Cd₃Zn₂Se₂Te₃ (R3m, rhombohedral), ε_biax = +1.5% in the (0001) plane
functional: Stillinger-Weber (force field)
remark: without LO-TO splitting
top zone-centre optical mode: 289 cm⁻¹